Q: What does LDA give for the (11-20) surface of Ti2GaN in R3m (7.4 Å film) (remark: doubtful: it includes the strain energy of another functional's geometry)?
A: The surface energy is 2.53 J/m².